We ran DFT-HSE06 on orthorhombic Sn7Ir3O20 (space group #65) and found that its calculated smallest valence-to-conduction band separation at the same k-point is 1.65 eV.

When orthorhombic Cu2Pt4SiB2S10 (130) (space group #17) is calculated with DFT-r2SCAN, the specific surface energy is 0.80 J/m².

We ran DFT-r2SCAN on Sc6RhN4 (space group I4/mmm) and found that its atomic volume is 13.4 A^3/atom.

When hexagonal Hf5Si3B (space group #193) is calculated with DFT-r2SCAN, the atomic volume is 16.7 A^3/atom.

We ran DFT-r2SCAN on rhombohedral RePt3 (space group #166) and found that its net magnetization is 0.00 Bohr magnetons per atom.

When delafossite CuAlO2 (space group R-3m) (temperature: 300) is calculated with r²SCAN+U, the orientation-averaged κph at room temperature with all elements monoisotopic (Boltzmann transport, r2SCAN with a Hubbard U correction) is 58.66 W m-1 K-1, the four-phonon contribution to the total scattering rate of heat-carrying phonons at room temperature (BTE, r2SCAN+U) is 10.6 % and the phonon mean free path at 50% cumulative lattice thermal conductivity at room temperature (BTE, r2SCAN+U) is 61.7 nm.

When Ca2Pd2Pt2P3 (space group I-4m2) is calculated with the Boltzmann equation for a metal (on r²SCAN's electron-phonon coupling, with PBEsol's spin-orbit correction), the electron MFP at room temperature (r²SCAN, incl. SOC correction if any) is 4.9 nm, the intrinsic (phonon-limited) resistivity ρ at room temperature is 50.63 μΩ cm, the electrical resistivity of a square nanowire 8 nm wide at room temperature (r2SCAN, with any SOC correction) is 54.6 μΩ cm, the r2SCAN Drude scattering time τ of electrons at room temperature, including any SOC correction is 9.2 fs, the maximum-to-minimum directional resistivity ratio from r2SCAN with any spin-orbit coupling correction is 3.10 and the electrical resistivity due to phonon scattering at room temperature in the direction of highest conductivity (r²SCAN plus any spin-orbit coupling correction) is 39.20 μΩ cm.

When hexagonal Ta3B8 (space group #191) is calculated with DFT-r2SCAN, the atomic volume is 9.6 A^3/atom.

When HfTaZnGa4Ge (space group Pmm2) is calculated with DFT-r2SCAN, the shear elastic modulus is 92 GPa and the elastic modulus (E) is 223 GPa.

When rhombohedral LiBiSe2 (space group #166) (temperature: 300, bands: hse06, carriers: holes, doping: 19) is calculated with strained cells' stresses (r²SCAN), the longitudinal elastic constant cl (input to AMSET) is 72 GPa.

When AlSb (space group P63mc) is calculated with derived from AMSET without the carriers' screening of phonons (r²SCAN's bands fitted to HSE06's, with spin-orbit coupling), and from the phonons' Boltzmann equation (r²SCAN), the figure of merit zT at 900 K and optimal electron doping, with κl scaled from its 300 K value is 0.66.

When tetragonal Ti2SiO5 (space group #141) is calculated with DFT-r2SCAN, the largest site-resolved magnetic moment is 0.49 μ_B, the spontaneous magnetization is 0.00 T and the E(lowest non-FM order) − E(FM) is -10 meV per magnetic atom.